First-principles data

FeNiSSe (Pmm2, No. 25), -1% biaxial strain in the (001) plane by rev-vdW-DF2 → net spin moment 0.00 μ_B/atom